{"formula": "trigonal LaY2LuO6", "sg": "P3m1, No. 156", "xc": "GGA-PBEsol", "orientationally averaged effective hole mass (harmonic average) [m_e]": 1.242, "GH [GPa]": 41.20, "Hill Young's modulus EH [GPa]": 112.9, "stiffness matrix element C11 [GPa]": 235.3, "stiffness matrix element C12 [GPa]": 152.9}
{"formula": "monoclinic Mg3ZnS2SeTe", "sg": "Pm, No. 6", "xc": "GGA-PBEsol", "orientationally averaged effective hole mass (harmonic average) [m_e]": 0.387, "GH [GPa]": 16.67, "Hill Young's modulus EH [GPa]": 45.18, "maximum zone-centre vibrational frequency of the computational cell [cm-1]": 334.9, "formation energy referenced to the Pm phases of Zn4S2SeTe and Mg4S2SeTe [meV/atom]": -18.95, "νH": 0.355}
{"formula": "tetragonal RbLiCdTe2", "sg": "I-4m2, No. 119", "xc": "r²SCAN", "orientationally averaged effective hole mass (harmonic average) [m_e]": 0.540}
{"formula": "monoclinic HgZnSSe", "sg": "Cm, No. 8", "xc": "r²SCAN", "orientationally averaged effective hole mass (harmonic average) [m_e]": 0.200}
{"formula": "tetragonal Sr4PbSe5", "sg": "I4/m, No. 87", "xc": "GGA-PBEsol", "orientationally averaged effective hole mass (harmonic average) [m_e]": 0.361}
{"formula": "monoclinic Na2ThPbSeS3", "sg": "Pm, No. 6", "xc": "r²SCAN", "orientationally averaged effective hole mass (harmonic average) [m_e]": 0.849}
{"formula": "monoclinic Hf2PtS4Se2", "sg": "C2/m, No. 12", "xc": "GGA-PBEsol", "orientationally averaged effective hole mass (harmonic average) [m_e]": 0.505}
{"formula": "trigonal CaMg2PAs", "sg": "P3m1, No. 156", "xc": "GGA-PBEsol", "orientationally averaged effective hole mass (harmonic average) [m_e]": 0.291, "GH [GPa]": 40.53, "Hill Young's modulus EH [GPa]": 98.19, "stiffness matrix element C11 [GPa]": 114.2, "stiffness matrix element C12 [GPa]": 38.38}
{"formula": "CuScTe2", "sg": "I-42d", "xc": "SCAN+rVV10", "remark": "doubtful", "orientationally averaged effective hole mass (harmonic average) [m_e]": 1.872}
{"formula": "Pb2HgS2Se", "sg": "P-3m1", "xc": "OFR2", "orientationally averaged effective hole mass (harmonic average) [m_e]": 0.500}
{"formula": "tetragonal RbLiMgTe2", "sg": "I-4m2, No. 119", "xc": "r²SCAN", "orientationally averaged effective hole mass (harmonic average) [m_e]": 0.823}
{"formula": "monoclinic In2ZnZrN4", "sg": "Pm, No. 6", "xc": "LDA", "orientationally averaged effective hole mass (harmonic average) [m_e]": 0.394}
{"formula": "tetragonal Ga2SiS", "sg": "I-42d, No. 122", "xc": "TM", "remark": "doubtful", "orientationally averaged effective hole mass (harmonic average) [m_e]": 0.521}
{"formula": "cubic ZrIrBi", "sg": "F-43m, No. 216", "xc": "r²SCAN+D3(BJ)+SOC", "orientationally averaged effective hole mass (harmonic average) [m_e]": 0.167}
{"formula": "rhombohedral NiYScSiO6", "sg": "R3, No. 146", "xc": "r²SCAN", "orientationally averaged effective hole mass (harmonic average) [m_e]": 3.774, "maximum zone-centre vibrational frequency of the computational cell [cm-1]": 767.4, "largest on-site spin moment [μ_B]": 1.673, "formation energy referenced to the R-3 phases of NiY2SiO6 and NiSc2SiO6 [meV/atom]": 8.148}
{"formula": "rhombohedral ScCoH6", "sg": "R-3m, No. 166", "xc": "GAM", "remark": "doubtful: the gap is so narrow that the bands may be inverted", "orientationally averaged effective hole mass (harmonic average) [m_e]": 0.170}